compound; symmetry; system; functional; remark; bulk modulus B [GPa]
LiYTe2; R3m; -; rVV10; -; 22
RbLi2Sb; R-3m; -; PET-MAD-S 1.6 (machine-learned potential); -; 17
Ni3CuPt2; C2/m; -; EAM (force field); -; 196
LaAlS2; Pmn21; -; PET-OMat-S (machine-learned potential); -; 49
BaGa2PbO6; R-3; -; HISS; -; 111
Hf3TaRh4; Cm; -; PET-OMat-S (machine-learned potential); -; 187
Cu2ZnPbS4; I-42m; -; SevenNet-0 (machine-learned potential); -; 62
Li6SbAs; P4/nmm; 2 + 2 superlattice; DFT-PBEsol; -; 37
RbYIn2Cl6; R3; -; SevenNet-0 (machine-learned potential); -; 17
Hf2Zr3N4; P-3m1; -; SevenNet-0 (machine-learned potential); doubtful: the cell is unstable against strain in DFT; 182
Sc3SbTe2; Immm; -; PET-OMAD-S (machine-learned potential); -; 69
Pb4SeS2Te; Cmmm; -; DFT (LDA); -; 59